First-principles data

Crystal & Symmetry & Case & Method & Remark & Log10 of the vacancies per host atom needed to trap half of the Ar (100 °C) & Log10 of the vacancies per host atom needed to trap half of the Ar (400 °C) & Log10 of the vacancies per host atom needed to trap half of the Ar (800 °C) \\
\hline
AlN2Ti & No. 141 & Ar bound to the Al vacancy & r2SCAN+rVV10 on rescaled r2SCAN geometries & not checked against measurements; the small cell strains the interstitial, raising its energy; the lone vacancy reconstructs, with one Ti atom moved from its own site to a site of Al & -74.4 & -41.2 & -25.8 \\
AlOs & No. 221 & Ar bound to the Os vacancy & PBEsol on rescaled r2SCAN geometries & not checked against measurements; the small cell strains the interstitial, raising its energy & -87.2 & -48.3 & -30.2 \\
SiTi & No. 62 & Ar bound to the Si vacancy & RPBE on rescaled r2SCAN geometries & not checked against measurements; the small cell strains the interstitial, raising its energy & -73.3 & -40.9 & -25.9 \\